Crystal, Symmetry, Case, Theory, Result
Hf3Ti2N5, "R-3m, No. 166", "biaxially strained by -2.4% in the (0001) plane, cell otherwise fixed", MACE-MPA-0 (machine-learned potential), E(ε) − E(0) 25.68 meV per atom; mean in-plane stress (negative in compression) -16.64 GPa
Pt2SSeTe2, "P3m1, No. 156", -, rev-vdW-DF2, formation energy -0.37 eV/atom
WSnSe4, "P3m1, No. 156", -, DFT (LDA), N(E) within ~0.2 eV of EF 0.259 states/eV per atom
LaMnZn2, "P4/mmm, No. 123", FM, DFT-PBEsol, formation energy 0.00 eV/atom
Sc2CaHfO6, R-3, at 3 GPa, PBE0+D3(BJ), calculated direct band gap 7.063 eV
TiSi5N8, "I-4, No. 82", -, DFT-HSE06, calculated bandgap energy 4.26 eV
Cd4Zn4STe7, "Cm, No. 8", (100) plane strained biaxially by -1%, DFT-PBE, unit cell dimension a 19.50 angstrom; b-axis length 4.410 angstrom; unit cell dimension c 14.75 angstrom; density 5.463 g/cc; mean distance to the closest neighbouring atom 2.650 angstrom; minimum first-shell coordination distance d_min of Zn 2.413 angstrom
CdGeN2, P3m1, -, MACE-MPA-0 (machine-learned potential), elastic modulus C44 29.72 GPa
GaAl3In2N6, "P3m1, No. 156", -, PET-MAD-S 1.6 (machine-learned potential), GH 90.02 GPa; Hill-averaged Young's modulus 231.3 GPa; elastic modulus C11 306.7 GPa; elastic modulus C12 119.9 GPa; elastic modulus C13 101.3 GPa; elastic modulus C33 355.4 GPa
KTaO2S, P4/mmm, at 5 GPa, SevenNet-l3i5 (machine-learned potential), average volume per atom 15.7 Å^3/atom
rhodium monosilicide (RhSi), "P2_1/c, No. 14", (001) plane strained biaxially by -1.5%, DFT-PBE, calculated bandgap energy 0.00 eV
SnHfSi2O8, "Pmmm, No. 47", -, RPBE, calculated bandgap energy 1.32 eV